With SevenNet-l3i5+D3(BJ) (machine-learned potential), we obtain for Au2K2Se4Ti (space group C222) (remark: without LO-TO splitting) a top zone-centre optical mode of 272 1/cm.